First-principles data

formula & symmetry & system & functional & remark & result \\
\hline
L12 Ni3Fe & Pm-3m & neutral Ni vacancy, 32-atom cell & DFT (LDA) & doubtful & density of states within about 0.4 eV of the Fermi level 0.966 states/eV per atom \\
NiAs-type TiS & - & Mo dopant on a Ti site, 1 in every 18 substituted & GFN1-xTB (tight binding) & - & density of states within about 0.4 eV of the Fermi level 2.698 states/eV per atom \\
pyrite-type IrSe$_{2}$ & - & - & DFT-PBEsol & - & density of states within about 0.4 eV of the Fermi level 0.700 states/eV per atom \\
Nb2SSe3 & P3m1 & - & r2SCAN+rVV10 & doubtful & density of states within about 0.4 eV of the Fermi level 0.675 states/eV per atom \\
NbSSe & - & sheet & DFT-PBEsol & doubtful & density of states within about 0.4 eV of the Fermi level 0.651 states/eV per atom \\
trigonal Hf$_{2}$Zr$_{3}$NbN$_{6}$ & P3m1, #156 & W dopant on a Nb site, 1 in every 4 substituted & DFT-PBEsol & - & density of states within about 0.4 eV of the Fermi level 0.294 states/eV per atom \\
Li2CrO3 & Cc & - & DFT (r2SCAN) & - & density of states within about 0.4 eV of the Fermi level 0.349 states/eV per atom; spin polarisation near the Fermi level 100 %; largest spin moment on one atom 1.793 μB \\
orthorhombic Ti$_{4}$CN$_{3}$ & Cmmm, #65 & neutral Ti vacancy (next to 1 C and 5 N), 32-site supercell & DFT-PBEsol & - & density of states within about 0.4 eV of the Fermi level 0.302 states/eV per atom \\
cubic Li$_{2}$LaAl & Fm$\bar{3}$m, #225 & neutral Li vacancy, 32-site supercell & DFT (r2SCAN) & - & density of states within about 0.4 eV of the Fermi level 0.433 states/eV per atom \\
rock-salt ScAs & Fm$\bar{3}$m, #225 & neutral interstitial Cu, 32-site supercell & DFT-PBEsol & - & density of states within about 0.4 eV of the Fermi level 0.182 states/eV per atom \\
tetragonal Co$_{2}$PtNi$_{9}$ & P4/mmm, #123 & Cu dopant on a Ni site (site 4 of 4), with 11.1% copper & LAK & - & density of states within about 0.4 eV of the Fermi level 0.896 states/eV per atom; spin polarisation near the Fermi level -68.68 %; net spin moment of the cell 10.6 μB; largest spin moment on one atom 2.117 μB \\
anti-rutile Ti$_{2}$N & - & neutral N vacancy, 24-site supercell & DFT-PBE & - & density of states within about 0.4 eV of the Fermi level 0.637 states/eV per atom \\